When a short-circuited Mo(110)/Hf$_{0.5}$Zr$_{0.5}$O$_{2}$(100)/Mo(110) capacitor with a tetragonal (P42/nmc) film (8 cation planes thick, ordered alloy, clamped to the polar phase's lattice, pseudocubic indices, fourfold axis in the plane along the polar phase's long axis, bcc Mo strained to fit the film, abrupt single-domain model, at the narrower of its two interfaces) is calculated with r²SCAN+rVV10 (remark: not checked against measurements), the number of contacts per unit area between film O and electrode Mo atoms is 16.4 per nm², the minimum O(film)–Mo(electrode) interatomic distance d$_{min}$ is 2.11 angstrom, the mean contact distance between the film's oxygen and the electrode's molybdenum atoms is 2.17 angstrom, the number of contacts per unit area between film Hf and electrode Mo atoms is 15.1 per nm², the minimum Hf(film)–Mo(electrode) interatomic distance d$_{min}$ is 2.91 angstrom and the mean contact distance between the film's hafnium and the electrode's molybdenum atoms is 3.39 angstrom.